α-cristobalite SiO₂(101) with a surface NH₂ density of 4.9 nm⁻², etch step (*O)3Si(NH2) + HF(g) → (*O)3SiF + NH3(g) (HF replacing NH2), cell area 1.63 nm² / RPBE//r2SCAN+rVV10 (remark: not checked against measurements; the surface is metastable, as it has a lower form) / E_ads of the reactant (negative if bound) -0.47 eV / reaction energy from separated reactants to separated products -0.78 eV / overall reaction energy at the best site identified (reactants and products both separated) -0.91 eV / energy of the adsorbed products relative to the separated reactants -0.89 eV / desorption energy E_des of the volatile product 0.11 eV